Crystal & Space group & Case & Theory & Result \\
\hline
CaPt$_3$Si$_2$ & P6/mmm & - & PBE & magnetic moment 0.00 μB/atom \\
silver subfluoride (Ag$_2$F) & P$\bar{3}$m1 & - & r²SCAN+rVV10 & spin polarisation of the current, negative for the minority spin 0.0 %; root-mean-square Fermi velocity 10.87 10⁵ m/s; lowest plasma frequency of any direction 2.34 eV; resistivity times mean free path 23.2 10⁻¹⁶ Ω m²; resistivity times mean free path, along the best axis 16.8 10⁻¹⁶ Ω m²; resistivity times mean free path, along the worst axis 95.6 10⁻¹⁶ Ω m² \\
NaLaS$_2$ & Fd$\bar{3}$m & - & r2SCAN & density 3.63 g/cm³; energy above competing phases -55 meV/atom; cohesive energy 4.86 eV/atom \\
TlSnTeCl & R3m & - & r2SCAN & volume 33.8 Å³/atom \\
LaAu$_2$ & I4/mmm & - & PBEsol, harmonic & lowest optical phonon at Γ (negative if imaginary) by PBEsol 59 cm⁻¹; highest phonon at Γ without the LO shift by PBEsol 135 cm⁻¹; lowest phonon among the waves that double the cell (negative if imaginary) by PBEsol 23 cm⁻¹; most imaginary phonon (negative, or 0 if there is none) by PBEsol 0 cm⁻¹; top of the phonon spectrum by PBEsol 143 cm⁻¹; mean phonon frequency by PBEsol 76 cm⁻¹ \\
YIr$_3$Ga$_2$ & P6mm & - & r2SCAN & magnetic moment 0.00 μB/atom \\
AgNO$_3$·H$_2$O & C2 & - & r²SCAN+D4 & computed band gap 1.97 eV \\
KLaRhH$_6$ & Pmmm & - & r²SCAN+rVV10 & spin polarisation of the current, negative for the minority spin 0.0 %; root-mean-square Fermi velocity 7.77 10⁵ m/s; lowest plasma frequency of any direction 0.66 eV; resistivity times mean free path 44.0 10⁻¹⁶ Ω m²; resistivity times mean free path, along the best axis 17.0 10⁻¹⁶ Ω m²; resistivity times mean free path, along the worst axis 385.4 10⁻¹⁶ Ω m² \\
Ni$_2$Cu$_7$Zn$_7$Al$_3$ & R3m & - & r2SCAN & computed band gap 0.00 eV \\
Hf3SnC2 & P63/mmc & - & r2SCAN & volume 15.7 Å³/atom \\
Ti$_5$CuSb$_2$ & I4/mcm & - & r²SCAN+rVV10 & density 6.61 g/cm³; energy above competing phases 19 meV/atom; cohesive energy 4.75 eV/atom; states at Fermi level 0.90 per eV per atom \\
Zn$_3$WO$_6$ & R3 & - & r²SCAN+U & volume 10.7 Å³/atom \\
YB$_{12}$ & Fm$\bar{3}$m & wavelength: 633, thickness: 10 & r²SCAN, for the best-conducting or the mean polarisation & energy of the lowest plasmon for the best-conducting or the mean polarisation 1.55 eV \\
HgF$_2$·2H$_2$O & C2/m & - & the Bethe-Salpeter equation (on r²SCAN's bands) & total oscillator strength of the first bright exciton 0.33 per nm³; height of the lowest singlet exciton above the lowest triplet 853.6 meV; binding energy of the lowest singlet exciton by the Bethe-Salpeter equation 1.072 eV; height of the first bright exciton above the lowest singlet 683 meV \\
Nb$_3$SeI$_7$ & P3m1 & - & HSE06 & computed band gap 1.20 eV \\
ThPdAg & I4/mmm & - & PBE & volume 22.3 Å³/atom \\